First-principles data

| Formula | Symmetry | Case | Functional | Area fraction of {0001} facets in the Wulff shape [%] |
|---|---|---|---|---|
| D019 WIr3 | P63/mmc | face: (0 0 1) | r2SCAN+rVV10 | 13 |
| Ti3Hg2B4 | P-3m1, #164 | face: (0 0 1) | r2SCAN+rVV10 | 41 |